Formula; Space group; Case; Method; Remark; Result
ordered Hf0.5Zr0.5O2; Pc, No. 7; defect pair of a silicon dopant on a hafnium site and a hydrogen interstitial defect (Si_Hf–H_i), polar orthorhombic phase, Hf and Zr in alternate (001) planes, charge 0, spin 1/2, about C1 symmetry; HSE; this charge is never the stable one; "net spin on all the H atoms 0.22 electrons; net spin on all the Hf atoms 0.01 electrons; net spin on all the O atoms 0.35 electrons; net spin on all the Si atoms 0.39 electrons; net spin on all the Zr atoms 0.02 electrons"
monoclinic HfO2; P21/c; Nb on Hf's site next to interstitial H, charge +1, spin 1/2, about C1 symmetry; PBEsol on HSE06 geometries; -; "net spin on all the H atoms 0.02 electrons; net spin on all the Hf atoms 0.07 electrons; net spin on all the Nb atoms 0.69 electrons; net spin on all the O atoms 0.23 electrons"